Crystal & Symmetry & Case & Theory & Lowest optical phonon frequency at Γ (imaginary shown as negative) [1/cm] \\
\hline
NbFe3 & Fm-3m & on the lattice of NbW3 & SevenNet-l3i5 (machine-learned potential) & -66.31 \\
RbKHo$_2$S$_4$ & C2/m, no. 12 & - & PET-OMat-S (machine-learned potential) & 69.57 \\